DFT results

r2SCAN+rVV10 predicts that C6H6CeNO8S in P-1 has a main component V_zz of the EFG tensor at N of 4.15 ×10²¹ V/m², a N quadrupolar asymmetry parameter η_Q of 0.07, a N NQCC (absolute value) of 2.05 MHz, a highest zero-field quadrupole resonance frequency of the N nuclei of 1.57 MHz, a main component V_zz of the EFG tensor at S of -1.93 ×10²¹ V/m² and a S quadrupolar asymmetry parameter η_Q of 0.82.
r²SCAN gives In5IrYb in P4/mmm an Yb 5d projected DOS at the Fermi level (states/eV per Yb atom) of 0.35, an Yb 4f projected DOS at the Fermi level (states/eV per Yb atom) of 0.55, an Ir 5d projected DOS at the Fermi level (states/eV per Ir atom) of 0.37, an In 5s projected DOS at the Fermi level (states/eV per In atom) of 0.043 and an In 5p projected DOS at the Fermi level (states/eV per In atom) of 0.21.
r²SCAN gives Nb5Rh in Cmmm a mean atomic volume of 17 A^3/atom.
r2SCAN+rVV10 gives Fr2Ag2ZrTe4 in C222 a mean atomic volume of 37 A^3/atom.